C in an interstitial site at the coincidence boundary between TiSi2(001) (C54 phase) and TiN(111) (N-terminated), 1.38 nm² per solute atom, 7:19 coincidence of surface unit cells, 4.2° in-plane rotation, strain in TiN of -3.1% and -3.6%, a-axis shortest and c-axis longest | r²SCAN (remark: not checked against measurements; an idealized interface, with no sites tried inside the TiN) | interstitial segregation energy from bulk TiSi2 at the lowest-energy segregation site (negative if exothermic) -1.89 eV